Simulation summary

monoclinic Sr3MoSe6 [C2/m, no. 12] / PET-MAD-S 1.6 (machine-learned potential) (remark: without LO-TO splitting) / highest-frequency Γ mode without LO–TO splitting: 226 cm-1
Sr2MgHgAs4 [I-4m2] / PET-MAD-S 1.6 (machine-learned potential) (remark: without LO-TO splitting) / highest-frequency Γ mode without LO–TO splitting: 267 cm-1
tetragonal Sc5Fe4Cu [P4/mmm, no. 123] / SevenNet-0 (machine-learned potential) (remark: without LO-TO splitting) / highest-frequency Γ mode without LO–TO splitting: 226 cm-1
tetragonal AgCuHgSnTe4 [I-4, no. 82] / SevenNet-0 (machine-learned potential) (remark: without LO-TO splitting) / highest-frequency Γ mode without LO–TO splitting: 157 cm-1
orthorhombic FePd3Ni4 [Immm, no. 71] / EAM (force field) (remark: without LO-TO splitting) / highest-frequency Γ mode without LO–TO splitting: 260 cm-1
monoclinic C29H23OP [Cc, no. 9], at 0.5 GPa / rVV10 (remark: without LO-TO splitting) / highest-frequency Γ mode without LO–TO splitting: 3142 cm-1
rhombohedral Al2W5 [R-3m, no. 166] / PBEsol (remark: without LO-TO splitting) / highest-frequency Γ mode without LO–TO splitting: 323 cm-1
triclinic C10H6Cl2N2S2 [P-1, no. 2], at 4 GPa / r2SCAN+D3(BJ) (remark: without LO-TO splitting) / highest-frequency Γ mode without LO–TO splitting: 3274 cm-1
C20H14F4O4 [P-1], at 1 GPa / HSE06+D3(BJ) (remark: without LO-TO splitting) / highest-frequency Γ mode without LO–TO splitting: 3280 cm-1
hexagonal La2FeCuGe2 [P-6m2, no. 187] / PET-OMat-S (machine-learned potential) (remark: without LO-TO splitting) / highest-frequency Γ mode without LO–TO splitting: 233 cm-1
Ti4Co2LiIn4 [P2/m] / SevenNet-l3i5 (machine-learned potential) (remark: without LO-TO splitting) / highest-frequency Γ mode without LO–TO splitting: 450 cm-1
nickeline (NiAs) [P63/mmc], +3% biaxial strain in the (10-10) plane, other dimensions held / LDA (remark: without LO-TO splitting) / highest-frequency Γ mode without LO–TO splitting: 267 cm-1
Li2AlGaSSe3 [P1] / MACE-MPA-0 (machine-learned potential) (remark: without LO-TO splitting) / highest-frequency Γ mode without LO–TO splitting: 383 cm-1
cubic Li2RhGa [F-43m, no. 216], -2.4% biaxial strain in the (001) plane / MACE-MPA-0 (machine-learned potential) (remark: without LO-TO splitting) / highest-frequency Γ mode without LO–TO splitting: 425 cm-1
BaAl2PbO6 [R-3] / SevenNet-0 (machine-learned potential) (remark: without LO-TO splitting) / highest-frequency Γ mode without LO–TO splitting: 573 cm-1
CsRbPdGe2 [P-6m2] / PET-OMat-S (machine-learned potential) (remark: without LO-TO splitting) / highest-frequency Γ mode without LO–TO splitting: 356 cm-1
monoclinic Fe3Rh2PtNi2 [Cm, no. 8] / PET-OMat-S (machine-learned potential) (remark: without LO-TO splitting) / highest-frequency Γ mode without LO–TO splitting: 263 cm-1
orthorhombic Fe2Co3Pt2Ni [Amm2, no. 38] / PET-OMat-S (machine-learned potential) (remark: without LO-TO splitting) / highest-frequency Γ mode without LO–TO splitting: 296 cm-1
orthorhombic TlInCdGeTe4 [I222, no. 23] / PET-MAD-S 1.6 (machine-learned potential) (remark: without LO-TO splitting) / highest-frequency Γ mode without LO–TO splitting: 218 cm-1
monoclinic C10H6O6 [C2/c, no. 15], at 0.5 GPa / r2SCAN+D3(BJ) (remark: without LO-TO splitting) / highest-frequency Γ mode without LO–TO splitting: 3305 cm-1
tetragonal Mn2Fe5Zn [I4/mmm, no. 139] / MACE-MPA-0 (machine-learned potential) (remark: without LO-TO splitting) / highest-frequency Γ mode without LO–TO splitting: 248 cm-1
trigonal Ga6P3AsSb2 [P3m1, no. 156] / PBEsol (remark: without LO-TO splitting) / highest-frequency Γ mode without LO–TO splitting: 358 cm-1
tetragonal platinum monosulfide, +1.5% biaxial strain in the (001) plane, other dimensions held / PBEsol (remark: without LO-TO splitting) / highest-frequency Γ mode without LO–TO splitting: 460 cm-1
orthorhombic BaPbTi2O6 [Amm2, no. 38] / PBEsol (remark: without LO-TO splitting) / highest-frequency Γ mode without LO–TO splitting: 682 cm-1